First-principles data

monoclinic TaNb₂N₃ (tantalum niobium nitride) (C2/m), at a pressure of 5 GPa | r²SCAN | D(E) averaged from about 0.4 eV below to about 0.4 eV above E_F 0.362 states/eV per atom
monoclinic FeTaO₂S₂ (P2/m), at the lattice parameters of FeTaO₂Se₂ | LDA+U | D(E) averaged from about 0.4 eV below to about 0.4 eV above E_F 0.239 states/eV per atom | spin polarisation near the Fermi level 38.48 % | largest local magnetic moment (spin contribution) 3.613 μ_B